{"formula": "Ho₂BeAl₂B₇", "sg": "Amm2", "xc": "DFT-r2SCAN", "atomic volume [Å³/atom]": 10.4}
{"formula": "Sn₂GeRuS₄", "sg": "P1", "xc": "HSEsol", "atomic volume [Å³/atom]": 20.8}